Computed values

Task: estimate the BEEF-vdW on rev-vdW-DF2 geometries result for an ordered monolayer of the sulfonic acid C4H10O3S (R-SO3H → RSO3* + ½ H2, R = butyl) on bare Cu(111) (4.55 molecules per nm², 1 per cell) (remark: this kind of calculation missed its lab check; such changes were mostly too negative).
Answer: work-function modification Δϕ due to the coating 0.02 eV